Computed values

We ran r²SCAN on Al6N2P3As [P3m1] ((0001) in-plane biaxial strain of +1%) and found that its V/N is 17.4 Å3/atom. When Ba3Bi2O7 [I4/mmm] (+2% biaxial strain in the (001) plane) is calculated with PBEsol, the V/N is 17.9 Å3/atom.